| formula | system | theory | remark | result |
|---|---|---|---|---|
| Si vacancy close to the Si(001)/SiO2 interface in model no. 3 | 2.0 Å deep on the Si side of interface 2, 4 Si bonds at the site | HISS | one site in one model; a nearby site is lower; a lower state of another sort isn't counted; the defect moves or rebonds away from this site; includes a wider rearrangement of the stack; not converged with the cell's size; the same calculation in HSE06 missed its lab check | effective correlation energy U (charge +1) -1.17 eV |
| CH2CCH* dissociation to CHCCH* + H* at the (211) surface of rhodium | - | r2SCAN+rVV10//rev-vdW-DF2 | the same calculation in rev-vdW-DF2 missed its lab check; the slab's lower magnetic state isn't used | activation barrier from the adsorbed reactant 0.62 eV |
| OH-covered a-SiO2 with 4.1 OH sites per nm² | reaction O-H* + SiH3(NiPr2) → O-SiH2(NiPr2)* + H2 (first ligand exchange), simulation box cross-sectional area: 1.45 nm2 | HSE06-D3(BJ)//r2SCAN+rVV10 | not checked against measurements; one patch of a glass that a learned potential made | adsorption energy before reaction (negative if bound) -0.97 eV; reaction energy (from the separated reactants to the separated products) -1.67 eV; reaction energy (from the separated reactants to the separated products, at the best site found) -1.75 eV; reaction energy (from the separated reactants to the adsorbed products, before desorption) -1.45 eV |
| amorphous In-Ga-Zn oxide (In:Ga:Zn = 1:4:1) | O atom (bonded to 4 Ga; to 3 Ga without the defect; 3.33 Å from the defect) at interstitial H (charge -1; as a hydroxyl; nearest metals Ga at 2.4 Å, Ga at 2.4 Å, Ga at 2.4 Å, Ga at 2.5 Å and Ga at 2.8 Å) | HSE06 on r2SCAN geometries | such values missed their lab check; a learned potential made the glass; it may ionize in a larger cell; metals trap two of the electrons, and in HSE06 such forms are almost never as stable as charge +1 | quadrupole coupling C_Q of ¹⁷O 4.11 MHz |
| a-Si3N4 (F: 4.3 nm⁻², NH: 4.3 nm⁻²) | (dimethylamino)trimethylsilane adsorbed, 1.16 nm² of surface per supercell | transition-state theory on ωB97M-V//r2SCAN+rVV10 | not checked against measurements; one patch of a glass that a learned potential made; the slab has a lower form | Arrhenius activation energy of molecular desorption (250 °C) 0.71 eV; log10 of the rate constant of molecular desorption in s⁻¹ (150 °C) 9.6; log10 of the rate constant of molecular desorption in s⁻¹ (250 °C) 11.2; log10 of the rate constant of molecular desorption in s⁻¹ (350 °C) 12.3; log10 of the rate constant of molecular desorption in s⁻¹ (450 °C) 13.1 |
| gas-phase dissociative electron attachment e⁻ + TaF5(SMe2) → TaF5⁻ + Me2S | - | PBE0-D3(BJ)//ωB97X-D3(BJ) | not checked against measurements | thermochemical threshold energy at 0 K -0.14 eV |
| Ir(111) slab with a CH3O adsorbate layer | slab area 1.03 × 10⁻¹⁴ cm² per cell | rev-vdW-DF2 | - | work function (8.7 per nm²) 4.09 eV; mean Bader charge per adsorbate (8.7 per nm²) -0.41 e; work function (9.7 per nm²) 4.13 eV; mean Bader charge per adsorbate (9.7 per nm²) -0.40 e; work function (10.7 per nm²) 4.11 eV; mean Bader charge per adsorbate (10.7 per nm²) -0.40 e |
| Pca2₁ ZrO2 with 18.8% Ce on the cation sites | unstressed, disorder represented by a single Zr26Ce6O64 quasirandom cell | DFT (LDA) | - | mean static permittivity (at fixed strain) 32.1; static permittivity along the long axis a (at fixed strain) 24.2; static permittivity along b (at fixed strain) 30.2; static permittivity along the polar axis c (at fixed strain) 41.7 |
| amorphous indium zinc oxide with an atomic In:Zn ratio of 1:3 | In atom (bonded to 6 O; 3.30 Å from the defect) at an O vacancy holding two H (charge 0; as two H on metals; the missing O was bonded to 2 In and 2 Zn; nearest metals Zn at 1.9 Å, Zn at 2.3 Å, In at 2.4 Å, In at 2.6 Å and Zn at 2.7 Å) | HSE06 on r2SCAN geometries | such values missed their lab check, which had only other elements; a learned potential made the glass; includes a lasting rearrangement of the glass; the sign means little, as η is near 1 | quadrupole coupling C_Q of ¹¹⁵In 126 MHz |
| H at an interstitial site in amorphous In-Ga-Zn oxide (In:Ga:Zn = 1:1:2 at. ratio) | hydroxyl on Ga and In (O–metal distances 1.88 and 2.15 Å in that order), charge -1, closest O to H outside the hydroxyl at 2.61 Å | DFT (r2SCAN) | a learned potential made the glass; this method's wavenumbers just missed their lab check | harmonic O-H stretch wavenumber 3740 cm-1; O-H bond length 0.966 Å; Bader charge of H 0.59 e |
| the reaction SiF2I* → SiFI* + F* on Si-terminated C54-TiSi2(111) | - | harmonic transition-state theory on r2SCAN+rVV10//rev-vdW-DF2 | the same calculation in rev-vdW-DF2 missed its lab check on barriers | log10 of the forward rate constant in s⁻¹ (200 °C) 6.6; log10 of the forward rate constant in s⁻¹ (300 °C) 7.7; log10 of the forward rate constant in s⁻¹ (400 °C) 8.4; log10 of the backward rate constant in s⁻¹ (300 °C, per site at unit coverages) 11.2 |
| aluminum and tantalum co-doped Hf0.5Zr0.5O2, monoclinic P21/c polymorph, 6.25% and 6.25% of cation sites respectively | polar-phase (001) in-plane lattice, ε_∥ = -2%, this phase in its lowest-energy epitaxial orientation, single quasirandom Hf14Zr14Al2Ta2O64 supercell | r2SCAN+rVV10 | - | effective coordination number of Al 5.4; mean bond length of Al 1.937 Å; effective coordination number of Hf 6.6; mean bond length of Hf 2.110 Å; effective coordination number of Zr 6.5; mean bond length of Zr 2.116 Å |